DFT results

Within transition-state theory on optB88-vdW//r2SCAN+rVV10, the reaction Mo(CO)6 → Mo(CO)5* + CO at a full inhibitor layer of butanoic acid (bound by nPrCOOH + OH* → C4H7O2* + H2O; 4.5 per nm²), less one molecule per cell, on amorphous Al2O3 with 7.2 OH per 100 Å² of surface (in-plane cell area 1.11 nm², pressure of the gas 10 Pa) (remark: not checked against measurements; an unconfirmed saddle; one patch of a glass that a learned potential made; the reference layer relaxed to a lower form; the slab has a lower form; with estimated vibrations) is found to have a log10 of the rate constant of the reaction from the adsorbed state in s⁻¹ (250 °C) of -8.6. The reaction Mo(CO)6 → Mo(CO)5* + CO at a full inhibitor layer of acetic acid (bound by AcOH + OH* → C2H3O2* + H2O; 3.4 per nm²) on amorphous SiO2 with 4.1 OH per nm² (1.45 nm² cell, gas at 10 Pa) was studied in transition-state theory on ωB97M-V//r2SCAN+rVV10 (remark: not checked against measurements; one patch of a glass that a learned potential made; the slab has a lower form; with estimated vibrations), where its log10 of the rate constant of the reaction from the adsorbed state in s⁻¹ (250 °C) equals -0.1. Within transition-state theory on HSE06-D3(BJ)//r2SCAN+rVV10, the reaction [C5H7O2]* + MoCp2H2 → H* + [C5H7O2]MoH(C5H5)2 (MoCp2H2 = bis(cyclopentadienyl)dihydridomolybdenum) at a full inhibitor layer of acetylacetone (enol) (bound by Hacac + NH2* → C5H7O2* + NH3; 3.4 per nm²), less one molecule per cell, on amorphous Si3N4 surface with 4.3 NH2 nm⁻² and 4.3 NH nm⁻² (in-plane cell area 1.16 nm², pressure of the gas 10 Pa) (remark: not checked against measurements; a higher saddle may lie on the way; a spectator ligand has slipped on or left its metal; an unconfirmed saddle; its edge-sharing tetrahedra may be unusually reactive; one patch of a glass that a learned potential made; the slab has a lower form; with estimated vibrations) is found to have a log10 of the rate constant of the reaction from the adsorbed state in s⁻¹ (250 °C) of -35.1. The reaction O-H* + MoO2Br2 → O-MoOBr2(OH)* on amorphous HfO2 with 6.7 OH per 100 Å² of surface (in-plane cell area 1.19 nm², pressure of the gas 10 Pa) was studied in transition-state theory on rev-vdW-DF2//r2SCAN+rVV10 (remark: this method missed its lab check on sticking probabilities; one patch of a glass that a learned potential made), where its log10 of the rate constant of the reaction from the adsorbed state in s⁻¹ (250 °C) equals 10.1. Within transition-state theory on rev-vdW-DF2//r2SCAN+rVV10, the reaction Mo(cht)(CO)3 → Mo(cht)(CO)2* + CO* (Mo(cht)(CO)3 = tricarbonyl(cycloheptatriene)molybdenum) at a full inhibitor layer of butanethiol (bound by BuSH → C4H9S* + ½ H2; 5.6 per nm²) on bare TiN(100) (1.78 nm² cell, gas at 10 Pa) (remark: not checked against measurements; from a constrained structure, not a true saddle; its electronic state is in doubt; the reference layer relaxed to a lower form; with estimated vibrations) is found to have a log10 of the rate constant of the reaction from the adsorbed state in s⁻¹ (250 °C) of -59.5. The reaction Hf(NMe2)4 → Hf(NMe2)3* + NMe2* (Hf(NMe2)4 = tetrakis(dimethylamido)hafnium) at a full inhibitor layer of CF3COOH (bound by CF3COOH → C2O2F3* + ½ H2; 6.3 per nm²), less one molecule per cell, on bare Ru(0001) (1.57 nm² cell, gas at 10 Pa) was studied in transition-state theory on optB88-vdW//r2SCAN+rVV10 (remark: not checked against measurements; the adsorbed precursor is ionized, so this holds only at about one per cell; the inhibitors move aside, over an unknown barrier; with estimated vibrations), where its log10 of the rate constant of the reaction from the adsorbed state in s⁻¹ (250 °C) equals -10.3. Within transition-state theory on rev-vdW-DF2//r2SCAN+rVV10, the reaction [C6H6N]* + SiH2I2 → I* + [C6H6N]SiH2I at a full inhibitor layer of aniline (bound by aniline → C6H6N* + ½ H2; 5.4 per nm²) on clean Cu(111) surface (in-plane cell area 1.48 nm², pressure of the gas 10 Pa) (remark: not checked against measurements; a lower path may exist; from a constrained structure, not a true saddle; with estimated vibrations) is found to have a log10 of the rate constant of the reaction from the adsorbed state in s⁻¹ (400 °C) of -21.4.